{"compound": "Au3Ta", "space_group": "P4/mmm, tetragonal", "method": "r2SCAN", "bulk modulus K [GPa]": 173}
{"compound": "Sn6InMg", "space_group": "P4/mmm, tetragonal", "method": "r2SCAN", "bulk modulus K [GPa]": 50}